amorphous InGaZnO4 (cooled at 270 K/ps), Zn atom (bonded to 4 O; to 3 O without the defect; 3.68 Å from the defect) at interstitial H (charge -1; as a hydroxyl; nearest metals Zn at 2.4 Å, Ga at 2.4 Å, Ga at 2.8 Å, Ga at 3.4 Å and Ga at 3.6 Å) by LAK on r²SCAN geometries (remark: such values missed their lab check; a learned potential made the glass; metals trap two of the electrons, and in HSE06 such forms are almost never as stable as charge +1; includes a lasting rearrangement of the glass) -> C_Q (e²qQ/h) of ⁶⁷Zn 42.3 MHz